According to r²SCAN, MnGaAl2 (space group P42/mnm, No. 136) has a calculated density of 4.56 g/cm³, a signed distance to the hull of all other phases (positive above) of 68 meV per atom, a cohesive energy per atom of 3.45 eV/atom and a N(EF) of 0.07 per eV per atom. According to r2SCAN+rVV10, ScHfN2 (space group P63/mmc, No. 194) has a calculated density of 9.19 g/cm³, a signed distance to the hull of all other phases (positive above) of 74 meV per atom, a cohesive energy per atom of 7.26 eV/atom and a N(EF) of 0.33 per eV per atom. According to r²SCAN, Pt3SnBi5 (space group P2/m, No. 10) has a calculated density of 12.30 g/cm³, a signed distance to the hull of all other phases (positive above) of 13 meV per atom, a cohesive energy per atom of 3.83 eV/atom and a N(EF) of 0.31 per eV per atom. At the r²SCAN level, Zr6Nb2O17 (space group C2, No. 5) shows a calculated density of 6.18 g/cm³, a signed distance to the hull of all other phases (positive above) of 20 meV per atom and a cohesive energy per atom of 7.30 eV/atom. At the r²SCAN level, Zn3Mo2O9 (space group P21/m) shows a calculated density of 4.31 g/cm³, a signed distance to the hull of all other phases (positive above) of 10 meV per atom and a cohesive energy per atom of 4.85 eV/atom. At the r²SCAN level, LaCu2O4 (space group C2/c) shows a calculated density of 6.51 g/cm³ and a signed distance to the hull of all other phases (positive above) of -13 meV per atom. At the r2SCAN+rVV10 level, SrTh3As4 (space group Pmmm, No. 47) shows a calculated density of 8.12 g/cm³, a signed distance to the hull of all other phases (positive above) of 10 meV per atom, a cohesive energy per atom of 5.75 eV/atom and a N(EF) of 0.35 per eV per atom. According to r2SCAN+rVV10, Zn3Ta2O8 (space group C2/c, No. 15) has a calculated density of 7.24 g/cm³, a signed distance to the hull of all other phases (positive above) of 8 meV per atom and a cohesive energy per atom of 5.89 eV/atom. At the r²SCAN level, delafossite CuScO2 (space group R-3m, No. 166) shows a calculated density of 4.57 g/cm³ and a signed distance to the hull of all other phases (positive above) of 16 meV per atom. According to PBEsol, rock-salt ZrC (space group Fm-3m) has a calculated density of 6.74 g/cm³ and a N(EF) of 0.15 per eV per atom. In the lab, ZrC (Fm-3m) shows a density of 6.46 g/cm³ (B1, directly measured density). At the r²SCAN level, TiV4W (space group F-43m, No. 216) shows a calculated density of 8.44 g/cm³, a signed distance to the hull of all other phases (positive above) of 15 meV per atom, a cohesive energy per atom of 5.24 eV/atom and a N(EF) of 1.68 per eV per atom. At the r2SCAN+rVV10 level, orthorhombic SrSnO3 (space group Pnma) shows a calculated density of 6.43 g/cm³, a signed distance to the hull of all other phases (positive above) of -53 meV per atom and a cohesive energy per atom of 5.36 eV/atom. Experimentally, it has a density of 6.56 g/cm³ (orthorhombic, powder, X-ray density). According to r²SCAN, UPt8 (space group I4/mmm, No. 139) has a calculated density of 20.41 g/cm³, a signed distance to the hull of all other phases (positive above) of -21 meV per atom, a cohesive energy per atom of 6.09 eV/atom and a N(EF) of 0.73 per eV per atom. At the r²SCAN level, Sr3(AsO4)2 (space group R-3m, No. 166) shows a calculated density of 4.96 g/cm³, a signed distance to the hull of all other phases (positive above) of -162 meV per atom and a cohesive energy per atom of 5.12 eV/atom. According to r2SCAN+rVV10, Bi2GeO5 (space group Cmc21, No. 36) has a calculated density of 8.26 g/cm³, a signed distance to the hull of all other phases (positive above) of -1 meV per atom and a cohesive energy per atom of 4.52 eV/atom. According to r²SCAN, HfVAs (space group I4/mmm, No. 139) has a calculated density of 10.33 g/cm³, a signed distance to the hull of all other phases (positive above) of 11 meV per atom, a cohesive energy per atom of 5.53 eV/atom and a N(EF) of 0.48 per eV per atom. At the r2SCAN+U level, Li2Mn5F12 (space group C2/m, No. 12) shows a calculated density of 3.98 g/cm³ and a signed distance to the hull of all other phases (positive above) of 30 meV per atom. At the r²SCAN level, Hf2S (space group P63/mmc, No. 194) (spin polarization neglected) shows a calculated density of 11.11 g/cm³, a cohesive energy per atom of 6.40 eV/atom and a N(EF) of 0.37 per eV per atom. Measurements on Hf2S (P63/mmc) find a density of 11 g/cm³ (x-ray). At the rev-vdW-DF2 level, CdI (space group P-3m1, No. 164) shows a calculated density of 5.28 g/cm³ and a signed distance to the hull of all other phases (positive above) of 33 meV per atom. According to r²SCAN, Zr5Bi (space group P-62m, No. 189) has a calculated density of 7.86 g/cm³, a signed distance to the hull of all other phases (positive above) of 115 meV per atom, a cohesive energy per atom of 5.22 eV/atom and a N(EF) of 1.10 per eV per atom. According to r²SCAN, Pd14AgSb (space group I4/mmm, No. 139) has a calculated density of 11.65 g/cm³, a signed distance to the hull of all other phases (positive above) of 0 meV per atom, a cohesive energy per atom of 4.06 eV/atom and a N(EF) of 1.17 per eV per atom. According to r2SCAN+rVV10, SrLa2WO7 (space group P21/c, No. 14) has a calculated density of 6.86 g/cm³, a signed distance to the hull of all other phases (positive above) of 125 meV per atom and a cohesive energy per atom of 6.73 eV/atom. According to r2SCAN+rVV10, K2MgCl4 (space group I4/mmm, No. 139) has a calculated density of 2.18 g/cm³, a signed distance to the hull of all other phases (positive above) of 14 meV per atom and a cohesive energy per atom of 3.55 eV/atom. According to r²SCAN, SrTi7Co16Ge8 (space group Fm-3m) has a calculated density of 7.99 g/cm³, a signed distance to the hull of all other phases (positive above) of 120 meV per atom, a cohesive energy per atom of 4.78 eV/atom and a N(EF) of 0.23 per eV per atom. At the r2SCANh level, Ag8FeSb7S8 (space group Cm) shows a calculated density of 5.29 g/cm³ and a signed distance to the hull of all other phases (positive above) of 123 meV per atom. According to r²SCAN, Sc4Ni2In5 (space group P2/m, No. 10) has a calculated density of 6.48 g/cm³, a signed distance to the hull of all other phases (positive above) of 10 meV per atom, a cohesive energy per atom of 3.94 eV/atom and a N(EF) of 0.55 per eV per atom. At the r2SCAN+rVV10 level, PrPt2In6Sn (space group I4/mmm, No. 139) shows a calculated density of 9.56 g/cm³, a signed distance to the hull of all other phases (positive above) of 1 meV per atom and a N(EF) of 0.33 per eV per atom. According to r²SCAN, RhSn6Ir3S6 (space group R-3, No. 148) has a calculated density of 7.85 g/cm³, a signed distance to the hull of all other phases (positive above) of -1 meV per atom and a cohesive energy per atom of 4.58 eV/atom. At the r2SCAN+U level, Na2Ti2Si2O9 (space group Pbcn, No. 60) shows a calculated density of 3.44 g/cm³ and a signed distance to the hull of all other phases (positive above) of -26 meV per atom. Measurements on Na2Ti2Si2O9 (Pbcn) find a density of 3.44 g/cm³ (lorenzenite, single crystal, natural crystal, possible trace La, Ce, Nd, single-crystal X-ray diffraction). According to SCAN, pyrochlore Y2Ti2O7 (space group Fd-3m, No. 227) has a calculated density of 5.00 g/cm³. Experimentally, Y2Ti2O7 (Fd-3m) has a density of 5.03 g/cm³ (pyrochlore, directly measured density). According to r²SCAN, KAsS2 (space group P1) (no spin) has a calculated density of 2.56 g/cm³ and a cohesive energy per atom of 3.16 eV/atom. At the HSE06 level, HoPO4 (space group P21/c) shows a calculated density of 6.41 g/cm³ and a signed distance to the hull of all other phases (positive above) of 54 meV per atom.